DFT results

Compound & Space group & Case & Method & Remark & Result \\
\hline
Ir$_3$FeHf$_2$ & Cmmm & - & GGA-PBEsol & - & longitudinal wave velocity of the polycrystalline aggregate 4.473 km s⁻¹; aggregate shear-wave velocity V$_S$ 2.288 km s⁻¹; Debye characteristic temperature from elastic data 307.0 K \\
In$_3$BNAs$_3$ & Cm & - & MS0 & doubtful: it includes the strain energy of another functional's geometry & formation enthalpy 0.10 eV atom⁻¹ \\
NS$_2$ & P$\bar{1}$ & P = 4.5 GPa & LDA & - & average volume per atom 14.6 Å3/atom \\
CuNa$_2$Cl$_3$ & I4/mmm & - & r²SCAN & doubtful & hole eff. mass (directional harmonic avg.) 1.394 m_0 \\
Lu9ZnGa2 & Cmmm & - & HISS & - & average volume per atom 26.3 Å3/atom \\
Fe14CoNi & I4/mmm & -1% biaxial strain in the (001) plane & PBEsol+DMFT & - & largest screened d-shell local moment in the paramagnetic phase 1.815 Bohr magnetons; largest instantaneous d-shell magnetic moment 2.357 Bohr magnetons \\
Ni$_3$Co$_7$ & C2/m & - & LDA & - & electronic DOS in a window of about ±0.2 eV centered on the Fermi energy 1.114 states/eV per atom; spin polarization near the Fermi level -68.48 %; largest atomic spin magnetic moment 1.606 Bohr magnetons \\
Ga5N3As2 & C2 & - & HSE & doubtful: it includes the strain energy of another functional's geometry & formation enthalpy -0.28 eV atom⁻¹ \\